Relaxed structures from a DFT study of these cases:
- an O vacancy with added 2 H near the interface of Al2O3 on GaN(0001)
- an O vacancy near the interface of Al2O3 on GaN(0001)

They can include metastable forms and reference structures, such as a clean host or a free molecule. Learned potentials proposed many of the starting structures, and made any amorphous part.

A periodic cell (Al52Ga75H6N75O78, charge +3, net moment 1 μB), relaxed in r2SCAN:
286
Lattice="11.4785 0 0 -0.4415 11.47 0 -0.3313 -0.3754 23.6772" pbc="T T T"
N 2.536 4.006 0.034
N 0.802 10.101 0.044
N 8.759 2.474 0.13
N 7.888 5.511 0.062
N 6.549 0.186 0.239
N 0.344 1.698 0.198
N 10.972 4.788 0.171
N 4.764 6.282 0.191
N 6.977 8.57 0.162
N 3.922 9.383 0.212
N 1.7 7.069 0.253
N 10.066 7.84 0.277
N 9.169 10.907 0.278
Ga 5.167 1.492 0.67
Ga 2.164 2.207 0.692
Ga 7.371 3.752 0.69
Ga 4.313 4.481 0.742
Ga 2.551 10.642 0.746
Ga 10.488 3.008 0.799
Ga 1.256 5.248 0.803
Ga 9.593 6.025 0.824
Ga 6.573 6.766 0.785
Ga 3.492 7.589 0.828
Ga 0.357 8.366 0.83
Ga 5.686 9.842 0.84
Ga 10.976 11.346 0.803
Ga 8.31 0.741 0.852
Ga 8.704 9.097 0.876
N 5.185 1.447 2.663
N 2.114 2.207 2.669
N 10.506 2.974 2.743
N 7.397 3.734 2.685
N 4.304 4.492 2.709
N 1.238 5.263 2.746
N 6.534 6.79 2.744
N 2.543 10.625 2.713
N 10.958 11.377 2.747
N 8.29 0.696 2.781
N 9.619 6.022 2.769
N 3.439 7.565 2.765
N 0.36 8.329 2.769
N 8.731 9.092 2.805
N 5.653 9.858 2.775
Ga 3.433 0.938 3.34
Ga 5.639 3.219 3.332
Ga 6.51 0.188 3.367
Ga 0.36 1.696 3.366
Ga 8.728 2.485 3.379
Ga 2.553 3.974 3.368
Ga 10.952 4.752 3.394
Ga 7.847 5.502 3.37
Ga 4.765 6.272 3.362
Ga 1.677 7.042 3.4
Ga 10.067 7.808 3.399
Ga 6.965 8.57 3.409
Ga 3.873 9.355 3.376
Ga 0.798 10.108 3.403
Ga 9.182 10.884 3.396
N 6.505 0.176 5.314
N 3.412 0.93 5.303
N 0.338 1.688 5.326
N 8.726 2.467 5.334
N 5.629 3.224 5.295
N 2.529 3.977 5.328
N 10.937 4.746 5.348
N 7.84 5.514 5.321
N 4.747 6.282 5.32
N 1.654 7.029 5.35
N 10.058 7.802 5.35
N 3.858 9.341 5.329
N 0.774 10.091 5.349
N 9.173 10.875 5.343
N 6.958 8.581 5.352
Ga 5.175 1.445 5.939
Ga 4.298 4.496 5.939
Ga 11.377 -0.093 5.984
Ga 8.272 0.675 5.956
Ga 2.093 2.197 5.978
Ga 10.493 2.963 5.98
Ga 7.388 3.738 5.955
Ga 1.213 5.253 6.004
Ga 9.601 6.019 5.974
Ga 6.515 6.79 5.957
Ga 3.414 7.555 5.968
Ga 0.339 8.307 6.003
Ga 8.734 9.087 5.974
Ga 5.621 9.865 5.961
Ga 2.534 10.618 5.965
N -0.097 -0.114 7.938
N 8.264 0.652 7.905
N 5.16 1.442 7.884
N 2.08 2.184 7.946
N 10.488 2.948 7.943
N 7.383 3.734 7.905
N 4.283 4.5 7.888
N 9.591 6.007 7.924
N 6.516 6.799 7.902
N 3.391 7.545 7.923
N 8.744 9.077 7.921
N 5.608 9.868 7.91
N 2.52 10.603 7.91
N 1.196 5.236 7.979
N 0.34 8.282 7.962
Ga 3.417 0.899 8.544
Ga 8.702 2.434 8.521
Ga 5.606 3.222 8.5
Ga 4.747 6.287 8.507
Ga 6.958 8.6 8.509
Ga 3.844 9.331 8.538
Ga 6.487 0.191 8.551
Ga 0.315 1.656 8.592
Ga 2.546 3.964 8.565
Ga 10.888 4.739 8.599
Ga 7.827 5.52 8.559
Ga 1.652 7.01 8.632
Ga 10.045 7.775 8.584
Ga 0.776 10.066 8.59
Ga 9.166 10.866 8.56
N 5.585 3.24 10.436
N 4.751 6.305 10.436
N 6.957 8.649 10.442
N 6.437 0.245 10.509
N 3.398 0.87 10.502
N 8.674 2.424 10.453
N 7.795 5.525 10.528
N 10.035 7.749 10.532
N 3.831 9.327 10.481
N 0.786 10.015 10.55
N 9.174 10.877 10.507
N 0.292 1.628 10.595
N 2.568 3.929 10.552
N 10.837 4.725 10.586
N 1.652 6.945 10.657
Ga 7.355 3.712 11.011
Ga 5.606 9.905 11.039
Ga 5.096 1.522 11.146
Ga 2.093 2.125 11.078
Ga 10.392 2.911 11.095
Ga 4.344 4.548 11.077
Ga 6.491 6.857 11.074
Ga 3.451 7.555 11.131
Ga 8.734 9.1 11.066
Ga 8.235 0.652 11.184
Ga 1.16 5.115 11.158
Ga 0.302 8.242 11.247
Ga 2.533 10.565 11.174
Ga -0.551 11.252 11.22
Ga 9.518 6.021 11.278
H 8.236 0.555 12.714
O 7.24 3.37 12.835
O 6.605 7.351 12.847
O 1.024 4.311 12.889
O 4.753 4.82 12.931
O 3.875 7.554 12.939
H 0.182 8.181 12.872
O 9.012 9.015 12.913
O 5.376 10.001 12.864
O 1.863 1.733 12.987
O 4.592 2.11 12.957
O 10.241 2.725 13.024
O 2.603 10.746 13.088
O -0.261 10.763 13.072
O 9.148 6.181 13.154
Al 0.423 2.596 13.666
Al 8.157 7.655 13.688
Al 5.618 3.412 13.758
Al 5.359 8.398 13.806
Al 8.614 2.942 13.897
Al 4.1 6.122 13.936
Al 4.209 10.83 13.94
Al 1.609 0.015 14.02
Al 10.379 9.395 14.054
Al 3.189 2.268 14.219
Al 1.257 4.872 14.5
H 1.368 9.053 14.654
O 8.521 1.377 14.756
O 6.986 8.675 14.826
O 0.237 1.098 14.852
Al 9.521 5.796 14.928
O 2.565 5.944 14.861
O 5.404 0.593 14.971
O 4.178 3.542 15.038
O 4.365 9.446 15
O 1.479 3.178 15.092
O 8.99 4.11 15.112
O 5.12 6.905 15.084
O 9.672 7.783 15.059
O 2.936 0.777 15.205
O 6.691 3.068 15.204
O -0.21 5.361 15.212
O 0.689 9.516 15.175
O 9.417 10.41 15.247
Al 10.027 0.682 15.36
Al 6.912 1.25 15.597
O 7.577 6.058 15.626
Al 7.897 9.755 15.914
Al 6.519 7.391 16.14
Al 7.497 4.342 16.247
Al 4.377 0.895 16.545
Al 2.496 6.55 16.547
O 7.149 11.172 16.532
Al 0.685 2.127 16.6
O 10.341 1.704 16.741
O 2.669 8.276 16.667
Al 4.13 9.219 16.685
Al 4.332 3.963 16.768
Al 9.557 7.79 16.946
Al -0.164 5.337 17.038
O 9.674 6.033 17.003
Al 0.942 8.818 16.988
O 0.803 6.841 17.062
O 7.931 8.41 17.073
O 6.072 1.512 17.203
O 5.932 4.573 17.349
O 3.755 2.41 17.398
O 5.349 8.089 17.376
O 10.703 9.017 17.443
O 0.389 3.712 17.453
O 3.203 5.233 17.469
O 3.972 10.799 17.467
O 8.553 3.953 17.738
O 1.415 1.193 17.87
Al 9.465 2.509 18.021
Al 7.079 0.432 18.076
O 1.559 9.752 18.458
O 8.485 1.213 18.713
Al 9.039 5.534 18.709
Al 1.529 -0.059 19.089
O 10.847 5.116 19.13
O 9.677 7.339 19.124
Al 5.098 7.707 19.093
Al 3.511 2.375 19.17
Al 5.951 4.697 19.18
Al 10.232 9.31 19.183
Al 0.381 3.524 19.335
O 5.887 10.854 19.262
O -0.629 11.03 19.344
O 10.578 2.29 19.398
Al 2.965 5.347 19.424
O 4.688 6.031 19.426
O 3.761 8.83 19.423
O 8.662 10.197 19.37
Al 4.082 10.67 19.377
O 2.225 3.639 19.457
O 1.717 6.658 19.53
O 3.363 0.608 19.557
Al 9.878 0.541 19.66
O 4.966 3.299 19.712
O 7.565 5.268 19.72
Al 1.975 8.458 19.72
Al -0.165 6.735 19.851
O 6.523 8.149 19.95
Al 7.1 9.758 19.89
O 0.144 8.529 20.119
O 1.596 -0.28 21.123
O 0.517 3.705 21.254
O 3.093 5.157 21.319
O 3.981 10.644 21.321
O 9.366 0.681 21.4
O 6.773 2.081 21.373
O 3.451 2.293 21.474
O 10.743 6.271 21.519
O 2.063 8.664 21.52
Al 5.315 2.974 21.614
O 8.989 3.882 21.577
O 5.845 4.805 21.581
Al 3.155 0.46 21.674
Al 7.626 5.165 21.687
O 8.017 6.948 21.746
O 4.847 7.67 21.75
O 10.022 9.28 21.723
O 7.236 9.812 21.658
Al 2.246 3.658 21.801
Al 0.489 9.622 21.773
Al 8.382 2.154 21.922
Al 6.645 8.109 21.899
Al 10.615 4.514 22
Al 4.512 5.924 22.013
Al 3.687 9.03 22.04
Al 9.633 7.538 22.123
Al 8.78 10.516 22.131
H 6.259 -0.223 22.895
H -0.023 1.294 22.854
H 1.384 6.724 22.909
N 3.1 0.529 23.644
N 5.275 2.879 23.657

A periodic cell (Al52Ga75H6N75O78, charge +3, net moment 1 μB), relaxed in r2SCAN:
286
Lattice="11.4785 0 0 -0.4415 11.47 0 -0.3313 -0.3754 23.6772" pbc="T T T"
N 2.534 4.008 0.036
N 0.803 10.099 0.036
N 8.756 2.474 0.13
N 7.884 5.51 0.059
N 6.547 0.184 0.237
N 0.343 1.698 0.197
N 10.969 4.791 0.162
N 4.76 6.284 0.188
N 1.696 7.069 0.249
N 6.969 8.567 0.159
N 3.913 9.379 0.208
N 10.063 7.839 0.274
N 9.168 10.904 0.28
Ga 5.167 1.492 0.672
Ga 2.163 2.208 0.693
Ga 7.369 3.752 0.692
Ga 4.312 4.481 0.744
Ga 2.547 10.643 0.747
Ga 10.486 3.01 0.796
Ga 1.251 5.248 0.802
Ga 9.59 6.024 0.823
Ga 6.569 6.763 0.785
Ga 3.487 7.585 0.832
Ga 0.353 8.366 0.827
Ga 5.68 9.841 0.838
Ga 10.976 11.345 0.801
Ga 8.309 0.74 0.852
Ga 8.699 9.095 0.875
N 5.185 1.447 2.663
N 2.114 2.208 2.669
N 10.504 2.975 2.74
N 7.396 3.735 2.686
N 4.304 4.493 2.71
N 1.236 5.264 2.745
N 6.532 6.789 2.744
N 2.542 10.625 2.713
N 10.958 11.376 2.745
N 8.289 0.696 2.78
N 9.617 6.021 2.768
N 3.437 7.564 2.766
N 0.358 8.329 2.766
N 8.728 9.091 2.803
N 5.651 9.857 2.772
Ga 3.432 0.939 3.341
Ga 5.638 3.219 3.334
Ga 6.509 0.187 3.367
Ga 0.359 1.697 3.364
Ga 8.727 2.485 3.378
Ga 2.552 3.975 3.367
Ga 10.95 4.753 3.393
Ga 7.845 5.502 3.373
Ga 4.764 6.272 3.366
Ga 1.675 7.042 3.4
Ga 10.065 7.808 3.398
Ga 6.962 8.569 3.41
Ga 3.871 9.355 3.378
Ga 0.797 10.107 3.403
Ga 9.181 10.883 3.395
N 6.505 0.175 5.316
N 3.414 0.93 5.303
N 0.338 1.689 5.323
N 8.726 2.467 5.334
N 5.629 3.224 5.297
N 2.531 3.978 5.327
N 10.936 4.746 5.346
N 7.839 5.514 5.325
N 4.748 6.283 5.324
N 1.655 7.031 5.349
N 10.056 7.803 5.349
N 3.858 9.341 5.33
N 0.774 10.091 5.347
N 9.172 10.874 5.342
N 6.957 8.581 5.354
Ga 5.176 1.445 5.942
Ga 4.3 4.497 5.942
Ga 11.376 -0.092 5.982
Ga 8.273 0.675 5.958
Ga 2.093 2.198 5.976
Ga 10.493 2.964 5.98
Ga 7.389 3.737 5.959
Ga 1.213 5.254 6.003
Ga 9.602 6.02 5.976
Ga 6.516 6.793 5.964
Ga 3.414 7.556 5.972
Ga 0.337 8.307 6.003
Ga 8.733 9.087 5.978
Ga 5.622 9.864 5.964
Ga 2.534 10.618 5.965
N -0.098 -0.113 7.934
N 8.266 0.652 7.908
N 5.164 1.441 7.888
N 2.082 2.186 7.942
N 10.489 2.948 7.941
N 7.384 3.733 7.911
N 4.289 4.502 7.892
N 9.593 6.008 7.926
N 6.52 6.803 7.913
N 3.394 7.546 7.929
N 8.744 9.077 7.925
N 5.61 9.867 7.913
N 2.52 10.602 7.91
N 1.197 5.237 7.974
N 0.338 8.281 7.959
Ga 3.418 0.899 8.543
Ga 8.706 2.433 8.526
Ga 5.608 3.22 8.507
Ga 4.75 6.288 8.513
Ga 6.961 8.607 8.525
Ga 3.845 9.335 8.543
Ga 6.491 0.187 8.555
Ga 0.317 1.655 8.592
Ga 2.547 3.967 8.562
Ga 10.891 4.738 8.599
Ga 7.832 5.518 8.563
Ga 1.65 7.011 8.633
Ga 10.046 7.777 8.592
Ga 0.773 10.065 8.589
Ga 9.17 10.866 8.568
N 4.761 6.311 10.45
N 6.446 0.237 10.514
N 3.402 0.872 10.495
N 8.681 2.424 10.459
N 5.587 3.235 10.451
N 2.574 3.939 10.54
N 7.802 5.519 10.532
N 10.036 7.75 10.536
N 6.959 8.663 10.464
N 3.832 9.335 10.488
N 0.778 10.012 10.539
N 9.178 10.879 10.512
N 0.298 1.629 10.586
N 10.841 4.724 10.582
N 1.655 6.947 10.65
Ga 7.361 3.708 11.022
Ga 5.104 1.506 11.137
Ga 2.099 2.136 11.075
Ga 10.406 2.91 11.098
Ga 4.344 4.55 11.074
Ga 6.511 6.86 11.065
Ga 3.445 7.561 11.12
Ga 8.75 9.106 11.098
Ga 5.597 9.914 11.066
Ga 8.246 0.65 11.189
Ga 1.164 5.119 11.163
Ga 2.51 10.57 11.169
Ga -0.545 11.258 11.234
Ga 9.529 6.02 11.282
Ga 0.304 8.245 11.266
H 8.226 0.551 12.72
O 7.245 3.348 12.845
O 6.652 7.359 12.845
O 1.916 1.813 12.944
O 1.018 4.329 12.881
O 4.742 4.775 12.948
O 3.892 7.559 12.937
H 0.219 8.164 12.874
O 9.05 9.01 12.94
O 5.316 10.022 12.916
O 4.664 1.948 13.015
O 10.263 2.699 13.029
O 2.564 10.72 13.065
O -0.296 10.772 13.056
O 9.162 6.171 13.155
Al 0.452 2.534 13.659
Al 8.205 7.659 13.709
Al 5.416 8.379 13.739
Al 5.624 3.35 13.768
Al 8.636 2.921 13.89
Al 4.098 6.109 13.933
Al 4.139 11.009 13.9
Al 10.44 9.406 14.118
Al 3.158 2.221 14.213
Al 1.121 11.187 14.19
Al 1.256 4.848 14.493
H 3.288 8.97 14.718
O 8.547 1.37 14.767
O 6.928 8.726 14.842
O 0.275 1.067 14.871
Al 9.524 5.781 14.927
O 2.57 5.923 14.866
O 4.174 3.482 15.028
O 4.082 9.466 14.989
O 5.506 0.473 15.062
O 1.49 3.15 15.095
O 8.968 4.104 15.104
O 5.098 6.979 15.05
O 9.645 7.757 15.084
O 3.049 0.683 15.156
O 6.684 3.033 15.22
O -0.217 5.321 15.204
O 0.612 9.7 15.185
O 9.381 10.404 15.245
Al 10.051 0.658 15.362
Al 6.969 1.236 15.643
O 7.529 6.048 15.606
Al 7.898 9.754 15.942
Al 6.508 7.4 16.132
Al 7.482 4.332 16.235
Al 4.437 0.896 16.563
Al 0.676 2.12 16.593
Al 2.422 6.54 16.553
O 2.622 8.269 16.636
O 7.201 11.179 16.604
O 10.343 1.687 16.747
Al 4.309 3.956 16.752
Al 0.886 8.95 16.839
Al 4.063 9.211 16.82
Al -0.187 5.316 17.022
O 9.64 5.988 16.98
Al 9.541 7.753 16.999
O 0.747 6.825 17.052
O 7.904 8.38 17.071
O 6.102 1.522 17.242
O 5.91 4.57 17.333
O 3.768 2.398 17.395
O 5.328 8.089 17.367
O 10.666 9.027 17.424
O 0.375 3.7 17.452
O 3.184 5.232 17.455
O 3.998 10.815 17.496
O 8.53 3.925 17.734
O 1.437 1.198 17.85
Al 9.476 2.504 18.025
Al 7.101 0.446 18.126
O 1.541 9.774 18.398
Al 9.023 5.5 18.695
O 8.495 1.234 18.761
Al 1.538 -0.051 19.068
O 10.829 5.104 19.127
O 9.662 7.323 19.061
Al 5.096 7.7 19.098
Al 10.245 9.342 19.149
Al 3.51 2.376 19.166
Al 5.941 4.687 19.161
Al 0.384 3.53 19.333
O 3.749 8.844 19.346
O 5.897 10.859 19.296
O -0.621 11.051 19.332
O 10.595 2.291 19.403
O 2.225 3.64 19.445
Al 2.955 5.35 19.414
O 4.682 6.026 19.411
O 8.671 10.202 19.374
Al 4.098 10.686 19.411
O 1.71 6.661 19.502
O 3.366 0.611 19.564
Al 9.893 0.557 19.68
O 4.965 3.294 19.713
O 7.551 5.26 19.712
Al 1.948 8.47 19.657
Al -0.179 6.738 19.811
O 6.52 8.149 19.944
Al 7.114 9.751 19.894
O 0.128 8.534 20.08
O 1.594 -0.28 21.118
O 0.52 3.717 21.25
O 3.085 5.162 21.311
O 3.973 10.632 21.321
O 9.376 0.681 21.415
O 6.769 2.079 21.376
O 3.445 2.296 21.476
O 10.736 6.281 21.492
O 2.058 8.665 21.471
Al 5.313 2.975 21.616
O 8.986 3.884 21.571
O 5.837 4.807 21.584
Al 3.146 0.462 21.677
Al 7.619 5.163 21.684
O 8.014 6.947 21.737
O 4.834 7.672 21.727
O 10.031 9.278 21.725
O 7.247 9.802 21.66
Al 2.244 3.663 21.805
Al 0.489 9.62 21.761
Al 8.38 2.155 21.924
Al 6.64 8.106 21.9
Al 10.612 4.524 21.989
Al 4.503 5.923 22.012
Al 3.666 9.021 22.042
Al 9.631 7.538 22.121
Al 8.788 10.512 22.135
H 6.258 -0.223 22.893
H -0.024 1.294 22.853
H 1.38 6.721 22.905
N 3.099 0.528 23.643
N 5.273 2.879 23.658

A periodic cell (Al52Ga75H6N75O78, charge +2), relaxed in r2SCAN:
286
Lattice="11.4785 0 0 -0.4415 11.47 0 -0.3313 -0.3754 23.6772" pbc="T T T"
N 2.542 3.992 0.033
N 0.806 10.085 0.038
N 8.765 2.456 0.126
N 7.893 5.494 0.062
N 6.554 0.172 0.238
N 0.349 1.682 0.196
N 10.978 4.768 0.181
N 4.769 6.27 0.192
N 6.983 8.558 0.161
N 3.932 9.372 0.218
N 1.706 7.054 0.254
N 10.071 7.828 0.263
N 9.177 10.892 0.274
Ga 5.174 1.478 0.675
Ga 2.168 2.193 0.698
Ga 7.379 3.735 0.696
Ga 4.321 4.467 0.747
Ga 2.556 10.628 0.75
Ga 10.492 2.989 0.808
Ga 1.262 5.233 0.811
Ga 9.6 6.013 0.826
Ga 6.579 6.753 0.789
Ga 3.497 7.576 0.834
Ga 0.359 8.349 0.83
Ga 10.981 11.331 0.806
Ga 8.316 0.725 0.855
Ga 8.712 9.08 0.877
Ga 5.695 9.829 0.85
N 5.186 1.433 2.662
N 2.115 2.194 2.669
N 10.506 2.958 2.746
N 7.399 3.718 2.684
N 4.306 4.478 2.708
N 1.24 5.249 2.748
N 6.535 6.776 2.743
N 2.543 10.612 2.711
N 10.959 11.362 2.745
N 8.292 0.68 2.78
N 9.621 6.008 2.767
N 3.44 7.551 2.765
N 0.36 8.315 2.766
N 8.733 9.077 2.803
N 5.655 9.844 2.778
Ga 3.432 0.926 3.339
Ga 5.638 3.206 3.331
Ga 6.509 0.176 3.365
Ga 0.36 1.682 3.366
Ga 8.726 2.47 3.378
Ga 2.553 3.961 3.368
Ga 10.951 4.739 3.392
Ga 7.845 5.488 3.367
Ga 4.763 6.26 3.361
Ga 1.676 7.03 3.399
Ga 10.067 7.795 3.398
Ga 6.965 8.556 3.408
Ga 3.872 9.344 3.375
Ga 0.798 10.094 3.401
Ga 9.182 10.87 3.394
N 6.504 0.16 5.314
N 3.412 0.914 5.303
N 0.339 1.671 5.326
N 8.726 2.45 5.334
N 5.628 3.207 5.295
N 2.528 3.96 5.329
N 10.936 4.728 5.347
N 7.839 5.496 5.319
N 4.743 6.265 5.319
N 1.652 7.013 5.349
N 3.855 9.325 5.328
N 0.773 10.075 5.348
N 9.173 10.858 5.343
N 10.057 7.786 5.35
N 6.956 8.564 5.353
Ga 8.273 0.656 5.947
Ga 5.175 1.427 5.933
Ga 7.389 3.718 5.946
Ga 4.298 4.478 5.931
Ga 6.514 6.77 5.945
Ga 5.619 9.847 5.949
Ga 2.095 2.178 5.973
Ga 10.495 2.944 5.972
Ga 1.214 5.236 5.996
Ga 9.602 5.999 5.963
Ga 3.413 7.538 5.961
Ga 0.34 8.289 5.995
Ga 8.734 9.068 5.965
Ga 2.535 10.6 5.959
Ga 10.938 11.358 5.976
N 8.261 0.636 7.901
N 5.155 1.424 7.883
N 2.077 2.167 7.948
N 10.486 2.929 7.943
N 7.379 3.715 7.902
N 4.277 4.481 7.886
N 9.588 5.987 7.92
N 6.506 6.778 7.896
N 3.383 7.529 7.924
N 8.737 9.06 7.919
N 5.599 9.852 7.904
N 2.514 10.586 7.91
N -0.54 11.339 7.937
N 1.192 5.22 7.98
N 0.336 8.267 7.962
Ga 6.482 0.173 8.536
Ga 3.412 0.882 8.539
Ga 8.697 2.417 8.51
Ga 5.6 3.205 8.488
Ga 7.819 5.503 8.54
Ga 4.735 6.269 8.494
Ga 6.943 8.582 8.484
Ga 3.834 9.317 8.531
Ga 9.163 10.853 8.543
Ga 0.312 1.639 8.584
Ga 2.539 3.948 8.558
Ga 10.884 4.721 8.587
Ga 1.643 6.995 8.626
Ga 10.04 7.759 8.563
Ga 0.773 10.051 8.585
N 8.67 2.406 10.45
N 5.58 3.222 10.43
N 4.731 6.285 10.429
N 6.934 8.624 10.42
N 6.437 0.222 10.499
N 3.395 0.85 10.503
N 7.785 5.507 10.515
N 10.024 7.733 10.519
N 3.818 9.31 10.482
N 9.173 10.86 10.498
N 0.29 1.608 10.598
N 2.558 3.913 10.551
N 10.83 4.705 10.582
N 0.783 9.997 10.555
N 1.635 6.931 10.67
Ga 7.35 3.693 10.995
Ga 6.472 6.833 11.043
Ga 8.709 9.079 11.007
Ga 5.594 9.885 11.023
Ga 5.099 1.498 11.128
Ga 2.093 2.108 11.08
Ga 10.391 2.89 11.088
Ga 4.334 4.526 11.065
Ga 3.438 7.538 11.127
Ga 8.233 0.631 11.169
Ga 1.152 5.097 11.162
Ga 9.51 6.001 11.245
Ga 0.286 8.228 11.241
Ga 2.527 10.55 11.188
Ga -0.55 11.235 11.213
H 8.235 0.531 12.7
O 7.242 3.371 12.829
O 6.563 7.305 12.828
O 4.626 2.073 12.948
O 1 4.306 12.896
O 4.739 4.792 12.928
O 3.863 7.529 12.939
H 0.097 8.196 12.885
O 8.913 8.999 12.864
O 5.374 9.973 12.853
O 1.889 1.743 12.98
O 10.244 2.695 13.025
O 9.133 6.168 13.134
O -0.268 10.712 13.081
O 2.607 10.731 13.107
Al 8.107 7.615 13.645
Al 0.437 2.555 13.661
Al 5.619 3.397 13.748
Al 5.338 8.37 13.789
Al 8.617 2.936 13.876
Al 4.088 6.094 13.929
Al 10.288 9.37 13.931
Al 4.219 10.803 13.938
Al 1.617 -0.126 14.133
Al 3.22 2.206 14.182
Al 1.23 4.849 14.51
O 8.495 1.373 14.734
O 0.229 1.058 14.837
O 6.98 8.648 14.803
Al 9.524 5.779 14.888
O 2.564 5.899 14.861
O 5.401 0.576 14.971
O 4.169 3.493 15.033
O 9.713 7.804 14.993
O 4.398 9.427 15.003
O 1.419 3.164 15.112
O 8.996 4.099 15.1
O 5.119 6.866 15.084
O 2.943 0.768 15.222
O 6.688 3.075 15.204
O -0.224 5.378 15.23
O 9.402 10.405 15.213
Al 10.004 0.696 15.323
O 0.676 9.898 15.463
Al 6.896 1.256 15.593
O 7.612 6.064 15.597
Al 7.866 9.761 15.881
H -0.05 10.362 15.916
Al 6.523 7.374 16.122
Al 7.513 4.341 16.245
Al 4.361 0.883 16.548
Al 2.517 6.526 16.534
O 7.143 11.174 16.52
Al 0.674 2.13 16.59
O 10.323 1.711 16.71
O 2.707 8.247 16.677
Al 4.152 9.206 16.685
Al 4.338 3.935 16.762
Al 9.585 7.832 16.825
O 9.683 6.098 17.044
O 7.961 8.418 17.033
Al 1.011 8.798 17.03
Al -0.171 5.35 17.064
O 0.834 6.831 17.061
O 6.068 1.51 17.201
O 5.945 4.568 17.338
O 3.752 2.395 17.416
O 5.382 8.08 17.371
O 0.372 3.708 17.462
O 3.218 5.211 17.465
O 10.735 8.964 17.48
O 3.982 10.784 17.464
O 8.583 3.979 17.729
O 1.384 1.136 17.827
Al 9.477 2.519 18.015
Al 7.082 0.432 18.072
O 1.594 9.734 18.49
O 8.493 1.215 18.696
Al 9.051 5.588 18.741
Al 1.527 -0.077 19.088
O 10.865 5.127 19.132
Al 5.119 7.695 19.09
Al 3.529 2.368 19.195
Al 5.965 4.69 19.175
Al 10.216 9.253 19.231
Al 0.384 3.523 19.341
O 9.677 7.334 19.277
O 8.654 10.188 19.347
O 5.888 10.854 19.259
O -0.63 10.992 19.346
O 10.592 2.273 19.387
O 2.229 3.626 19.449
Al 2.981 5.329 19.42
O 4.702 6.02 19.413
O 3.785 8.815 19.419
Al 4.08 10.658 19.373
O 3.358 0.597 19.542
O 1.738 6.644 19.541
Al 9.882 0.52 19.644
O 4.983 3.295 19.71
O 7.571 5.263 19.721
Al 2.004 8.44 19.745
Al -0.139 6.722 19.896
O 6.54 8.142 19.945
Al 7.098 9.758 19.893
O 0.18 8.517 20.144
O 1.601 -0.289 21.122
O 0.525 3.692 21.253
O 3.11 5.137 21.313
O 3.986 10.636 21.314
O 9.368 0.666 21.386
O 6.786 2.077 21.361
O 3.457 2.28 21.453
O 2.09 8.656 21.534
Al 5.33 2.967 21.625
O 9.001 3.871 21.575
O 5.851 4.796 21.582
O 10.78 6.247 21.556
Al 3.157 0.447 21.683
Al 7.632 5.15 21.706
O 4.859 7.658 21.744
O 10.018 9.27 21.695
O 7.239 9.805 21.657
Al 2.253 3.647 21.809
O 8.019 6.93 21.75
Al 0.505 9.609 21.776
Al 8.392 2.141 21.924
Al 6.656 8.097 21.905
Al 10.626 4.494 22.019
Al 4.52 5.913 22.022
Al 9.639 7.52 22.105
Al 3.709 9.025 22.055
Al 8.785 10.507 22.133
H 6.266 -0.239 22.895
H -0.018 1.28 22.853
H 1.387 6.706 22.912
N 3.105 0.517 23.641
N 5.281 2.865 23.652
